## amorphous Al2O3 with 7.2 OH per 100 Å² of surface, reaction [C6H4N3]* + MoO2Cl2 → Cl* + [C6H4N3]MoO2Cl at a full inhibitor layer of benzotriazole (bound by benzotriazole + OH* → C6H4N3* + H2O; 3.6 per nm²), 1.11 nm² cell, gas at 10 Pa
transition-state theory on rev-vdW-DF2//r2SCAN+rVV10 results
remark: not checked against measurements; from a constrained structure, not a true saddle; one patch of a glass that a learned potential made; the slab has a lower form; the top may be a constrained point on the way into the layer; with estimated vibrations
log10(net TOF / s⁻¹) at 250 °C, without competing reactions: -18.5
log10(net TOF / s⁻¹) at 400 °C, without competing reactions: -14.7
log10(net TOF / s⁻¹) at 550 °C, without competing reactions: -12.2

## amorphous SiO2 with 4.1 OH per 100 Å² of surface, reaction O-H* + MoO2Cl2 → O-MoO2Cl* + HCl at a full inhibitor layer of pyridine (bound by pyridine → pyridine*; 2.1 per nm²), less one molecule per cell,, 1.45 nm² cell, gas at 10 Pa
transition-state theory on optB88-vdW//r2SCAN+rVV10 results
remark: not checked against measurements; one patch of a glass that a learned potential made; the slab has a lower form; with estimated vibrations
log10(net TOF / s⁻¹) at 250 °C, without competing reactions: 1.2
log10(net TOF / s⁻¹) at 400 °C, without competing reactions: 0.9
log10(net TOF / s⁻¹) at 550 °C, without competing reactions: 0.7

## bare Ru(0001), reaction [C2H5O]* + Ru(EtCp)2 → EtCp* + [C2H5O]Ru(EtCp) (Ru(EtCp)2 = bis(ethylcyclopentadienyl)ruthenium) at a full inhibitor layer of ethanol (bound by EtOH → C2H5O* + ½ H2; 5.7 per nm²), less one molecule per cell,, 1.57 nm² cell, gas at 10 Pa
transition-state theory on r2SCAN+rVV10 results
remark: not checked against measurements; from a constrained structure, not a true saddle; the separated products may be too high; with estimated vibrations
log10(net TOF / s⁻¹) at 150 °C, without competing reactions: -26.2
log10(net TOF / s⁻¹) at 250 °C, without competing reactions: -21.5
log10(net TOF / s⁻¹) at 350 °C, without competing reactions: -18.3

## clean (110) facet of W, reaction AlCl3 → AlCl2* + Cl* at a full inhibitor layer of (dimethylamino)trimethylsilane (bound by SiMe3(NMe2) → SiC5H14N* + ½ H2; 2.0 per nm²), less one molecule per cell,, 1.48 nm² cell, gas at 10 Pa
transition-state theory on optB88-vdW//r2SCAN+rVV10 results
remark: not checked against measurements; the product can fall back, so it assumes a further step that takes 1 s; with estimated vibrations
log10(net TOF / s⁻¹) at 150 °C, without competing reactions: -0.8
log10(net TOF / s⁻¹) at 250 °C, without competing reactions: -0.7
log10(net TOF / s⁻¹) at 350 °C, without competing reactions: -0.6

## amorphous Si3N4 with 4.3 NH2 and 4.3 NH per nm², reaction N-H* + Ge2H6 → N-GeH3* + GeH4, 1.16 nm² cell, gas at 10 Pa
transition-state theory on HSE06-D3(BJ)//r2SCAN+rVV10 results
remark: r2SCAN+rVV10 missed its lab check on sticking probabilities; its edge-sharing tetrahedra may be unusually reactive; one patch of a glass that a learned potential made; the slab has a lower form
log10(net TOF / s⁻¹) at 150 °C, without competing reactions: -9.7
log10(net TOF / s⁻¹) at 250 °C, without competing reactions: -7.8
log10(net TOF / s⁻¹) at 350 °C, without competing reactions: -6.5
log10(net TOF / s⁻¹) at 450 °C, without competing reactions: -5.5

## amorphous HfO2 with 6.7 OH per 100 Å² of surface, reaction O-H* + HfI4 → O-HfI3* + HI at a full inhibitor layer of (dimethylamino)trimethylsilane (bound by SiMe3(NMe2) + H* → SiC3H9* + C2H7N; 2.5 per nm²), less one molecule per cell,, 1.19 nm² cell, gas at 10 Pa
transition-state theory on rev-vdW-DF2//r2SCAN+rVV10 results
remark: not checked against measurements; a higher saddle may lie on the way; a lower path may exist; from a constrained structure, not a true saddle; one patch of a glass that a learned potential made; the rate leaves out the wait in a deeper state, so may be far too fast; the top may be a constrained point on the way into the layer; with estimated vibrations
log10(net TOF / s⁻¹) at 150 °C, without competing reactions: 0.9
log10(net TOF / s⁻¹) at 250 °C, without competing reactions: 0.3
log10(net TOF / s⁻¹) at 350 °C, without competing reactions: -0.1

## amorphous WO3 surface bearing 4.1 OH groups per square nanometer, a model of the native oxide on W metal, reaction O-H* + HfCl4 → O-HfCl3* + HCl at a full inhibitor layer of acetic acid (bound by AcOH + OH* → C2H3O2* + H2O; 3.4 per nm²), less one molecule per cell,, 1.46 nm² cell, gas at 10 Pa
transition-state theory on optB88-vdW//r2SCAN+rVV10 results
remark: not checked against measurements; a structure isn't fully relaxed; one patch of a glass that a learned potential made; other bonds change too; with estimated vibrations
log10(net TOF / s⁻¹) at 150 °C, without competing reactions: 3.0
log10(net TOF / s⁻¹) at 250 °C, without competing reactions: 4.0
log10(net TOF / s⁻¹) at 350 °C, without competing reactions: 3.8

## amorphous TiO2 with 4.1 OH per 100 Å² of surface, reaction C6H11O* + H2 → C6H12O + H* at a full inhibitor layer of 3-hexyne (bound by hexyne + H* → C6H11*; 2.7 per nm²), 1.46 nm² cell, gas at 10 Pa
transition-state theory on rev-vdW-DF2//r2SCAN+rVV10 results
remark: r2SCAN+rVV10 missed its lab check on layers' densities and losses; one patch of a glass that a learned potential made; the loss may only thin the layer
log10(net TOF / s⁻¹) at 150 °C, without competing reactions: -17.5
log10(net TOF / s⁻¹) at 250 °C, without competing reactions: -13.0
log10(net TOF / s⁻¹) at 350 °C, without competing reactions: -10.3
log10(net TOF / s⁻¹) at 450 °C, without competing reactions: -8.5

## bare (100) face of TiN, reaction MoO2Cl2 → MoO2Cl* + Cl* at a full inhibitor layer of HCOOH (bound by HCOOH → CHO2* + ½ H2; 5.6 per nm²), less one molecule per cell,, 1.78 nm² cell, gas at 10 Pa
transition-state theory on r2SCAN+rVV10 results
remark: not checked against measurements; from a constrained structure, not a true saddle; the product can fall back, so it assumes a further step that takes 1 s; with estimated vibrations
log10(net TOF / s⁻¹) at 250 °C, without competing reactions: -1.1
log10(net TOF / s⁻¹) at 400 °C, without competing reactions: -0.6
log10(net TOF / s⁻¹) at 550 °C, without competing reactions: -1.0

## bare Mo(110), reaction MoO2Cl2 → MoO2Cl2* (between the inhibitors) at a full inhibitor layer of pivalic acid (bound by tBuCOOH → C5H9O* + O* + ½ H2; 2.6 per nm²), 1.54 nm² cell, gas at 10 Pa
transition-state theory on rev-vdW-DF2//r2SCAN+rVV10 results
remark: not checked against measurements; from a constrained structure, not a true saddle; the inhibitors move aside, over an unknown barrier; the top may be a constrained point on the way into the layer; with estimated vibrations
log10(net TOF / s⁻¹) at 250 °C, without competing reactions: -2.3
log10(net TOF / s⁻¹) at 400 °C, without competing reactions: -1.9
log10(net TOF / s⁻¹) at 550 °C, without competing reactions: -3.0

## clean (111) facet of Cu, reaction TaCl5 → TaCl4* + Cl* at a full inhibitor layer of aniline (bound by aniline → C6H6N* + ½ H2; 5.4 per nm²), 1.48 nm² cell, gas at 10 Pa
transition-state theory on r2SCAN+rVV10 results
remark: not checked against measurements; a surface atom is drawn up, over an unknown barrier; from a constrained structure, not a true saddle; its electronic state is in doubt; the final products' energy is unknown; with estimated vibrations
log10(net TOF / s⁻¹) at 250 °C, without competing reactions: -22.3
log10(net TOF / s⁻¹) at 400 °C, without competing reactions: -17.4
log10(net TOF / s⁻¹) at 550 °C, without competing reactions: -14.2